HfTi4N6 (space group C2/m), (10-1) surface by DFT (r2SCAN) -> surface energy per unit area 1.16 J m-2
NbAl2 (10-11) surface (space group P63/mmc) by DFT (r2SCAN) -> surface energy per unit area 1.64 J m-2
CaRh2Si (0001) surface (space group P63/mmc) by DFT (r2SCAN) -> surface energy per unit area 1.32 J m-2
Zr2Zn3Ga (111) surface (space group Fmmm) by DFT (r2SCAN) -> surface energy per unit area 1.56 J m-2
La6BiS4 (023) surface (space group Cmcm) by r²SCAN+rVV10 -> surface energy per unit area 1.01 J m-2
Zr2TiN2 (010) surface (space group C2/m) by DFT (r2SCAN) -> surface energy per unit area 1.69 J m-2
A15 V3Pd (100) surface by DFT (r2SCAN) -> surface energy per unit area 2.54 J m-2
YNiSb (space group F-43m), (210) surface, no spin by r²SCAN+rVV10 -> surface energy per unit area 1.63 J m-2
Y2Co7 (space group R-3m), (01-12) surface by DFT (r2SCAN) -> surface energy per unit area 1.81 J m-2
BiGaO3 (space group Pcca), (012) surface by DFT (r2SCAN) -> surface energy per unit area 0.65 J m-2
Y16Mo15SbO48 (space group P-1), (011) surface by r²SCAN+U (remark: may be polar) -> surface energy per unit area 1.67 J m-2
Zn2Ta2O7 (001) surface (space group C2/m) by DFT (r2SCAN) -> surface energy per unit area 0.61 J m-2
Hf6Os7Al16 (100) surface (space group Fm-3m) by DFT (r2SCAN) -> surface energy per unit area 2.08 J m-2
HfPt8 (411) surface (space group I4/mmm) by DFT (r2SCAN) -> surface energy per unit area 1.99 J m-2
C4P2F12 (space group P21/c), (001) surface by r²SCAN+rVV10 -> surface energy per unit area 0.09 J m-2
BaLa4Ag5 (105) surface (space group P4/mmm) by DFT (r2SCAN) -> surface energy per unit area 0.77 J m-2
Ti2Ta4Nb5 (space group P-1), (11-2) surface by DFT (r2SCAN) -> surface energy per unit area 2.29 J m-2
TiSb2 (110) surface (space group I4/mcm) by DFT (r2SCAN) -> surface energy per unit area 0.96 J m-2
Ag2SiSeS2 (100) surface (space group Imm2) by r²SCAN+rVV10 -> surface energy per unit area 0.38 J m-2
Cu2MgIn2S5 (011) surface (space group C2221) by r²SCAN+rVV10 -> surface energy per unit area 0.68 J m-2
LaGd2Ni9 (10-14) surface (space group R-3m) by DFT (r2SCAN) -> surface energy per unit area 1.66 J m-2
HfVO4 (110) surface (space group C2/m) by DFT (r2SCAN) -> surface energy per unit area 0.92 J m-2
SrRh4As2 (211) surface (space group P42/mnm) by DFT (r2SCAN) -> surface energy per unit area 1.30 J m-2
Nb2C (space group Pnma), (301) surface by DFT (r2SCAN) -> surface energy per unit area 2.86 J m-2